Computed values

Calculations on an O atom (bonded to 1 In and 2 Ga; 2.82 Å from the defect) at an O vacancy holding one H (charge -1; as H on metal; the missing O was bonded to 3 In and 1 Zn; nearest metals In at 2.1 Å, Zn at 2.3 Å, In at 2.5 Å, In at 2.8 Å and Ga at 3.0 Å) in amorphous InGaZnO4 with HSE06 on r2SCAN geometries (remark: such values missed their lab check; a learned potential made the glass; it may ionize in a larger cell; metals trap two of the electrons, and in HSE06 such forms are almost never as stable as charge +1; includes a lasting rearrangement of the glass) yield a quadrupole coupling C_Q of ¹⁷O of 4.73 MHz.

Calculations on an O atom (bonded to 3 Ga; 2.89 Å from the defect) at an O vacancy holding two H (charge +2; as one H on metal and a hydroxyl; the missing O was bonded to 3 Ga; nearest metals Ga at 1.8 Å, Ga at 1.9 Å, Ga at 2.2 Å, Ga at 2.8 Å and Ga at 2.9 Å) in amorphous Ga2O3 with HSE06 on r2SCAN geometries (remark: such values missed their lab check; a learned potential made the glass) yield a quadrupole coupling C_Q of ¹⁷O of 5.55 MHz.

Calculations on an O atom (bonded to 1 In and 2 Zn; to 1 In and 3 Zn without the defect; 3.76 Å from the defect) at interstitial H (charge -1; as H on metal; nearest metals Zn at 1.6 Å, Zn at 1.8 Å, Zn at 2.3 Å, Zn at 3.1 Å and In at 3.3 Å) in indium zinc oxide (amorphous, 1 In per 2 Zn) with r2SCAN meta-GGA (remark: such values missed their lab check; a learned potential made the glass; usually not the lowest form at this charge; includes a lasting rearrangement of the glass) yield a quadrupole coupling C_Q of ¹⁷O of 5.50 MHz and a field-gradient asymmetry η of 0.23.

With LAK on r2SCAN geometries, we obtain for an O atom (bonded to 3 In and 1 Zn; 2.72 Å from the defect) at an O vacancy holding two H (charge 0; as two H on metals; the missing O was bonded to 4 In; nearest metals In at 2.1 Å, In at 2.1 Å, In at 2.3 Å, In at 2.5 Å and In at 3.5 Å) in amorphous In-Zn oxide (In:Zn = 1:1) (remark: such values missed their lab check; a learned potential made the glass; includes a lasting rearrangement of the glass; the sign means little, as η is near 1) a quadrupole coupling C_Q of ¹⁷O of -1.43 MHz.

With r2SCAN meta-GGA, we obtain for an O atom (of a hydroxyl; neighbours Ga at 1.90 Å (which has 4 O), In at 2.61 Å (6 O); H at 0.984 Å; 0.98 Å from the defect) at interstitial H (charge +1; as a hydroxyl; nearest metals Ga at 2.4 Å, In at 2.6 Å, In at 2.7 Å, In at 2.8 Å and In at 3.1 Å) in amorphous In-Ga-Zn oxide (In:Ga:Zn = 2:1:3) (remark: such values missed their lab check; a learned potential made the glass; the sign means little, as η is near 1) a quadrupole coupling C_Q of ¹⁷O of 5.60 MHz and a field-gradient asymmetry η of 0.98.

Calculations on an O atom (bonded to 1 In, 2 Ga and 1 Zn at 1.93 to 2.35 Å) in amorphous indium gallium zinc oxide with an atomic ratio of In:Ga:Zn = 1:4:1 (pristine, quenched model 2) with r2SCAN with semicore states (remark: such values missed their lab check; a learned potential made the glass) yield a quadrupole coupling C_Q of ¹⁷O of -2.05 MHz.

Calculations on an O atom (bonded to 2 In and 1 Zn; 3.96 Å from the defect) at an O vacancy holding one H (charge +1; as H on metal; the missing O was bonded to 2 In and 2 Zn; nearest metals Zn at 1.9 Å, In at 2.1 Å, In at 2.9 Å, Zn at 3.1 Å and Ga at 3.1 Å) in amorphous indium gallium zinc oxide with an atomic ratio of In:Ga:Zn = 3:1:2 with LAK on r2SCAN geometries (remark: such values missed their lab check; a learned potential made the glass) yield a quadrupole coupling C_Q of ¹⁷O of 4.03 MHz.

Calculations on an O atom (bonded to 2 Ga and 1 Zn at 1.84 to 2.02 Å) in amorphous indium gallium zinc oxide with an atomic ratio of In:Ga:Zn = 1:1:4 (pristine, quenched model 4) with r2SCAN meta-GGA (remark: such values missed their lab check; a learned potential made the glass) yield a quadrupole coupling C_Q of ¹⁷O of 3.72 MHz and a field-gradient asymmetry η of 0.29.

Calculations on an O atom (bonded to 3 In; to 4 In without the defect; 3.09 Å from the defect) at interstitial H (charge -1; as H on metal; nearest metals Ga at 1.5 Å, In at 2.3 Å, In at 2.5 Å, In at 3.3 Å and Ga at 3.4 Å) in amorphous In-Ga oxide (In:Ga = 3:1) with r2SCAN meta-GGA (remark: such values missed their lab check; a learned potential made the glass; usually not the lowest form at this charge; includes a lasting rearrangement of the glass) yield a quadrupole coupling C_Q of ¹⁷O of 3.44 MHz and a field-gradient asymmetry η of 0.20.

Calculations on an O atom (bonded to 1 Ga and 2 Zn; 3.79 Å from the defect) at an O vacancy holding two H (charge 0; as two H on metals; the missing O was bonded to 4 Zn; nearest metals Zn at 1.7 Å, Zn at 1.8 Å, Zn at 2.8 Å, Zn at 2.9 Å and Zn at 3.7 Å) in gallium zinc oxide (amorphous, 1 Ga per 5 Zn) with LAK on r2SCAN geometries (remark: such values missed their lab check; a learned potential made the glass) yield a quadrupole coupling C_Q of ¹⁷O of 5.28 MHz.

Calculations on an O atom (bonded to 4 Zn; 3.19 Å from the defect) at interstitial H (charge -1; as H on metal; nearest metals Zn at 1.7 Å, Zn at 1.7 Å, Zn at 2.6 Å, Zn at 2.6 Å and Zn at 2.7 Å) in indium zinc oxide (amorphous, 1 In per 3 Zn) with LAK on r2SCAN geometries (remark: such values missed their lab check; a learned potential made the glass; usually not the lowest form at this charge) yield a quadrupole coupling C_Q of ¹⁷O of 1.67 MHz.

Calculations on an O atom (bonded to 2 Ga and 1 Zn at 1.82 to 2.04 Å) in gallium zinc oxide (amorphous, 1 Ga per 1 Zn) (pristine, quenched model 1) with r2SCAN with semicore states (remark: such values missed their lab check; a learned potential made the glass) yield a quadrupole coupling C_Q of ¹⁷O of 5.73 MHz.